Calculated properties

formula; symmetry; system; theory; remark; result
FePd; I41/amd; +0.5% biaxial strain in the (001) plane; DFT-r2SCAN; without LO-TO splitting; highest phonon wavenumber at q = 0 (without LO–TO splitting) 218 1/cm
SiN (silicon mononitride); Pnnm; -; DFT-PBEsol; -; atomic volume 12.5 Å^3/atom
Rb2AgAuTe2; P-6m2; on the lattice of K2AgAuTe2; MACE-MPA-0 (machine-learned potential); without LO-TO splitting; highest phonon wavenumber at q = 0 (without LO–TO splitting) 148 1/cm
MgHfIrAl; F-43m; -; DFT-HSE06; -; incompressibility 145 GPa